Calculated properties

| compound | space group | case | method | remark | result |
|---|---|---|---|---|---|
| bare amorphous Al2O3 | - | etch step CHF3(g) → CF2 (near the surface, with no covalent bond to it) + F (on 1 Al) + H (on 1 O) (CHF3 breaking its C-F bond), 1.11 nm² cell | r2SCAN+rVV10 | one patch of a glass that a learned potential made | ΔZPE for reactant adsorption 0.03 eV; ΔZPE of reaction, from isolated reactants to product -0.07 eV |
| gas-phase abstraction Rh(EtCp)(chd) + H → Rh(cyclo[CH2CHCHCHCHCH])(EtCp) + H2 | - | chd: 1,3-cyclohexadiene | PW6B95-D3(BJ)//ωB97X-D3(BJ) | the same calculation in ωB97M-V missed its lab check on activation energies | activation enthalpy ΔH‡ at 298 K for the doublet pathway from isolated reactants -0.8 kJ mol⁻¹ |
| a-In–Ga–Zn–O with cation ratio In:Ga:Zn = 1:3:2 | - | O atom (bonded to 2 In and 1 Ga at 1.80 to 2.13 Å), defect-free, quenched sample 6 | r2SCAN with semicore states | such values missed their lab check; a learned potential made the glass | ¹⁷O quadrupole coupling C_Q (eQV_zz/h) 4.12 MHz |
| sphalerite ZnTe | - | gallium incorporated on the zinc sublattice, charge +1, no free-carrier scattering, 1e20 defects/cm³ | HSE06 (partly with r2SCAN force constants) + T-matrix and Boltzmann transport | the same calculation in r2SCAN missed its lab check on dopants that give free carriers; the defect's scattering is probably a little low | average inverse phonon lifetime due to defects at 0.5 THz 0.018 ns⁻¹; average inverse phonon lifetime due to defects at 1 THz 0.39 ns⁻¹; average inverse phonon lifetime due to defects at 1.5 THz 5.5 ns⁻¹; average inverse phonon lifetime due to defects at 2 THz 8.8 ns⁻¹ |
| C | #227 | germanium at a substitutional site paired with magnesium at a substitutional site, charge -1, spin 1/2, about Cs symmetry, nucleus: C with 4 C at 1.51 to 1.55 Å, 4.37 Å from the atom with the most spin, mean of 2 alike | r2SCAN on HSE06 geometries | - | integrated spin magnetization in the atom's Voronoi volume 0.013 electrons |
| polar orthorhombic (Pca21) HfO₂ with Ca on 3.12% of the cation sites and Ta on 6.25% of the cation sites | - | stress-free, one quasi-random Hf29Ta2CaO64 cell, uniform polarization reversal with oxygen crossing the cation planes, through Pbcm | GGA-PBEsol | the same calculation in r2SCAN+rVV10 missed its lab check; real films switch at far lower fields | homogeneous-switching coercive field from the path's steepest slope, forward 19.2 MV/cm; Ec (intrinsic, max. path slope, backward) 20.0 MV/cm |
| β-Ga₂O₃ | #12 | carbon interstitial, charge +1, spin 1/2, about C1 symmetry, nucleus: O with 1 C at 1.40 Å and 2 Ga at 1.93 to 2.10 Å, 1.4 Å from the atom with the most spin | r2SCAN on HSE06 geometries | this charge is never the stable one | integrated spin magnetization in the atom's Voronoi volume 0.077 electrons |
| amorphous In-Ga-O with In:Ga = 2:1 | - | Ga atom (neighbours O at 1.80, 1.84, 1.86 and 1.94 Å; nearest metal In at 3.11 Å; 3.66 Å from the defect) at an O vacancy (charge +2; the missing O was bonded to 4 In; nearest metals In at 1.8 Å, In at 2.3 Å, In at 2.5 Å, In at 2.8 Å and Ga at 3.5 Å) | LAK on r2SCAN geometries | such values missed their lab check; a learned potential made the glass; includes a lasting rearrangement of the glass | ⁷¹Ga NMR quadrupolar coupling parameter C_Q -20.1 MHz; ηQ 0.83 |
| CuCl₂(001) | - | ligand transfer Cl* + Sn(acac)2 → acac* + SnCl(acac), which hands acac to a top Cu atom (originally bonded to 4 Cl), 1.67 nm² cell | r2SCAN+rVV10 | not checked against measurements; a lower magnetic state may exist | net reaction energy including product desorption, relative to the separated reactants, for the lowest-energy surface form found 0.66 eV |
| Al-for-Ta substitution at the (112̄2) twin interface in WC-type TaN | - | one solute atom per 0.84 nm² | r2SCAN meta-GGA | not checked against measurements; may not be fully relaxed; the host has moments that may be an artifact | Rice-Wang strengthening energy per solute atom (positive = strengthening, negative = embrittling), solute in its most stable site on either fracture surface -1.19 eV; W_sep(segregated) − W_sep(clean), solute at the lowest-energy site on either fracture surface -0.23 J/m²; E_seg^FS (substitutional in bulk TaN → lowest-energy site on either fracture surface, negative = bound) -2.91 eV |
| monoclinic HfO₂ | #14 | sulfur incorporated on the oxygen sublattice paired with sulfur incorporated on the oxygen sublattice, charge +2, on the O site with 3 Hf at 2.04 to 2.14 Å | r2SCAN meta-GGA | such values missed their lab check | O 1s binding energy shift relative to defect-free bulk in the initial-state approximation (single atom 3.6 Å from the defect centre) 0.41 eV; initial-state EB(defective) − EB(pristine) for O 1s, averaged over 2 atoms 3.7 Å from the defect center 0.57 eV; O 1s binding energy shift relative to defect-free bulk in the initial-state approximation (single atom 3.9 Å from the defect centre) 0.36 eV; O 1s binding energy shift relative to defect-free bulk in the initial-state approximation (single atom 4.1 Å from the defect centre) 0.47 eV; O 1s binding energy shift relative to defect-free bulk in the initial-state approximation (single atom 5.2 Å from the defect centre) 0.75 eV |
| polar orthorhombic (Pca21) HfO2 with Pr on 6.25% of the cation sites and compensating vacancies on 1.56% of the O sites | - | stress-free, one quasi-random Hf30Pr2O63 cell, uniform polarization reversal with the polar and spacer layers swapping roles | HSE06 on r2SCAN+rVV10 geometries | not checked against measurements; may be too low, as this method's own top may lie elsewhere; another path to the same state is lower | ferroelectric switching energy barrier 47.1 meV per formula unit |